First-principles data

According to one-shot HSE06 on r²SCAN+rVV10 orbitals and geometries, a t-ZrO2 (101) slab in vacuum (P42/nmc, 5 cation layers) (indexed on a 3.6 × 3.6 × 5.2 Å cell, with 3 NH3 taken up on each face per 45 Å² cell) (remark: not checked against measurements; sensitive to the arrangement of H; the k-mesh can miss a band edge) has an E_ea relative to the bulk conduction-band edge (mean of both sides) of 0.08 eV.
According to r²SCAN+rVV10, a free-standing fluorite (Fm-3m) CeO2(111) slab with 5 cation layers (with 3 × (O replaced by NH) on each face per 51 Å² cell) (remark: not checked against measurements; sensitive to the arrangement of H; the k-mesh can miss a band edge) has an E_ea relative to the bulk conduction-band edge (mean of both sides) of 3.60 eV.